| Crystal | Symmetry | Theory | Remark | Mean Fermi velocity [10⁵ m/s] |
|---|---|---|---|---|
| Bi2 Hg1 | P-3m1 | rVV10 | doubtful | 6.598 |
| Pd1 V1 | P4/nmm | DFT-HSE06 | doubtful | 2.887 |